{"compound": "Zn3Cd2SeSTe3", "space_group": "Cm, No. 8", "method": "HSE06", "remark": "doubtful: it includes the strain energy of another functional's geometry", "alloy formation enthalpy from the R3m parent compounds Cd2Zn3S2Te3 and Cd2Zn3Se2Te3 [meV per atom]": -0.078}